Computed values

an interstitial metal atom, Ir, in organosilicate low-k dielectric (SiCOH) with [CH3]/[Si] = 2/3 (EF − E_VBM = Eg/2) was studied in DFT (r2SCAN) (remark: not checked against measurements; the glass is a bond-switching model), where its most stable charge state equals 0.00 e.

a single interstitial Sc atom in a-SiO₂ (EF − E_VBM = Eg/2) was studied in r²SCAN+rVV10 on r²SCAN geometries (remark: not checked against measurements; a learned potential made the glass), where its most stable charge state equals 1 e.

Within r²SCAN+rVV10 on r²SCAN geometries, an extra Ga atom in porous organosilicate glass (SiCOH) with two methyl groups to three Si (EF − E_VBM = Eg/2) (remark: not checked against measurements; the glass is a bond-switching model) is found to have a most stable charge state of 1 e.

Within HSE06 on r²SCAN geometries, interstitial Al at the 90° Shockley partial in Si in Fd-3m (Burgers vector 1/6⟨112⟩, line along ⟨110⟩, glide plane (111), core structure: glide set, with the double-period reconstruction, one defect per 15.4 Å of line) (remark: not checked against measurements) is found to have a most stable charge state at the dislocation core with the Fermi level at mid-gap of 1 e, a stable q (bulk site, EF − EV = Eg/2) of 1 e and a Fermi level above the bulk VBM at which the defect in the bulk changes between charge states +2 and +1 of 0.22 eV.

Within DFT (r2SCAN), a single interstitial Ca atom in a-Ta₂O₅ (EF − E_VBM = Eg/2) (remark: not checked against measurements; a learned potential made the glass) is found to have a most stable charge state of 2 e.

Within HSE06 on r²SCAN geometries, B on C's site at the C core of the basal 90° Shockley partial in SiC in P63mc (4H polytype, Burgers vector 1/3⟨1-100⟩, line along ⟨11-20⟩, glide plane (0001), core structure: glide set, with the double-period reconstruction, one defect per 12.3 Å of line) (remark: not checked against measurements) is found to have a most stable charge state at the dislocation core with the Fermi level at mid-gap of -1 e, a stable q (bulk site, EF − EV = Eg/2) of -1 e, a Fermi level above the bulk VBM at which the defect at the core changes between charge states +1 and 0 of 1.06 eV, a Fermi level above the bulk VBM at which the defect at the core changes between charge states 0 and -1 of 1.36 eV, a Fermi level above the bulk VBM at which the defect in the bulk changes between charge states +1 and 0 of 0.01 eV and a Fermi level above the bulk VBM at which the defect in the bulk changes between charge states 0 and -1 of 0.59 eV.

Within HSE06 on r²SCAN geometries, Sn on Ge's site at the Lomer edge dislocation in cubic Ge in Fd3̄m, no. 227 (Burgers vector 1/2⟨110⟩, line along ⟨110⟩, glide plane (001), core structure: 5/7 ring, one defect per 16.1 Å of line) (remark: not checked against measurements; an electronic state is unsure; the crystal between the cell's cores is strongly sheared) is found to have a thermodynamically stable defect charge state at the core, EF at 12% of the band gap above the VBM of 0.00 e and a ground-state charge of the defect in bulk material away from the dislocation, Fermi level 12% of the gap above the valence band edge of 0.00 e.

an extra Rh atom in hydrogenated amorphous silicon carbide (SiC:H) with 42% H (Fermi level at mid-gap) was studied in HSE06 on r²SCAN geometries (remark: not checked against measurements; the glass is a bond-switching model; no lower charge was tried), where its most stable charge state equals -1 e.

a-SiO₂ of ordinary density, built by bond switching, containing one interstitial Ca atom (EF − E_VBM = Eg/2) was studied in PBEsol on r²SCAN geometries (remark: not checked against measurements; the glass is a bond-switching model), where its most stable charge state equals 2 e.

an isolated Ru atom dissolved in sp²-bonded a-BN (EF − E_VBM = Eg/2) was studied in HSE06 on r²SCAN geometries (remark: not checked against measurements; the glass is a bond-switching model), where its most stable charge state equals 0.00 e.

Within r²SCAN+rVV10 on r²SCAN geometries, a single interstitial Be atom in a-SiO₂ (EF − E_VBM = Eg/2) (remark: not checked against measurements; a learned potential made the glass; no lower charge was tried) is found to have a most stable charge state of 0.00 e.

a single interstitial Co atom in a-GeSe₂ (EF − E_VBM = Eg/2) was studied in HSE06 on r²SCAN geometries (remark: not checked against measurements; a learned potential made the glass; the guest binds to a flaw of the glass in some cells; this method may prefer other sites), where its most stable charge state equals 0.00 e.

Within DD-PBE0 on r²SCAN geometries, an extra Mg atom in hydrogenated amorphous silicon nitride (SiN:H) with 20% H (Fermi level at mid-gap) (remark: not checked against measurements; the glass is a bond-switching model; no lower charge was tried; the guest binds to a flaw of the glass in some cells) is found to have a most stable charge state of 0.00 e.

a single interstitial Mg atom in a-Al₂SiO₅ (EF − E_VBM = Eg/2) was studied in r²SCAN+rVV10 on r²SCAN geometries (remark: not checked against measurements; a learned potential made the glass), where its most stable charge state equals 2 e.

Ga on As's site at the Ga core of the 90° Shockley partial in cubic GaAs in F4̄3m, no. 216 (Burgers vector 1/6⟨112⟩, line along ⟨110⟩, glide plane (111), core structure: glide set, with the double-period reconstruction, one defect per 16.0 Å of line) was studied in HSE06 on r²SCAN geometries (remark: not checked against measurements), where its most stable charge state at the dislocation core with the Fermi level at mid-gap equals 0.00 e, its stable q (bulk site, EF − EV = Eg/2) equals -1 e, its Fermi level above the bulk VBM at which the defect at the core changes between charge states +2 and 0 equals 0.54 eV, its Fermi level above the bulk VBM at which the defect in the bulk changes between charge states +1 and 0 equals 0.13 eV, its Fermi level above the bulk VBM at which the defect in the bulk changes between charge states 0 and -1 equals 0.33 eV and its Fermi level above the bulk VBM at which the defect in the bulk changes between charge states -1 and -2 equals 0.73 eV.

Within DFT (r2SCAN), an extra Li atom in amorphous AlN (Fermi level at mid-gap) (remark: not checked against measurements; a learned potential made the glass) is found to have a most stable charge state of 1 e.

a single interstitial Mo atom in a-Zr₂Al₂O₇ (EF − E_VBM = Eg/2) was studied in DFT (r2SCAN) (remark: not checked against measurements; a learned potential made the glass), where its most stable charge state equals 3 e.

interstitial Ge in a-SiCN:H with 39 at.% H (EF − E_VBM = Eg/2) was studied in PBEsol on r²SCAN geometries (remark: not checked against measurements; the glass is a bond-switching model; no lower charge was tried), where its most stable charge state equals 0.00 e.

Within DD-PBE0 on r²SCAN geometries, an additional Sn atom in organosilicate glass (SiCOH) with a 25% fraction of CH₂ bridging groups (EF − E_VBM = Eg/2) (remark: not checked against measurements; the glass is a bond-switching model; no lower charge was tried) is found to have a most stable charge state of 0.00 e.

an extra Ga atom in fluorosilicate glass (SiOF) with 7% F (Fermi level at mid-gap) was studied in DD-PBE0 on r²SCAN geometries (remark: not checked against measurements; the glass is a bond-switching model), where its most stable charge state equals 1 e.

Within DD-PBE0 on r²SCAN geometries, an extra Mo atom in amorphous AlN (Fermi level at mid-gap) (remark: not checked against measurements; a learned potential made the glass) is found to have a most stable charge state of 1 e.

Within r²SCAN+rVV10 on r²SCAN geometries, one Cs atom dissolved in the fluorosilicate dielectric (SiOF) with 7% F (EF − E_VBM = Eg/2) (remark: not checked against measurements; the glass is a bond-switching model) is found to have a most stable charge state of 1 e.

Within HSE06 on r²SCAN geometries, an extra Mo atom in phosphosilicate glass with one P to eight Si (EF − E_VBM = Eg/2) (remark: not checked against measurements; the glass is a bond-switching model; no lower charge was tried) is found to have a most stable charge state of 0.00 e.

an extra Li atom in amorphous Si3N4 (Fermi level at mid-gap) was studied in HSE06 on r²SCAN geometries (remark: not checked against measurements; a learned potential made the glass; the guest binds to a flaw of the glass in some cells), where its most stable charge state equals 1 e.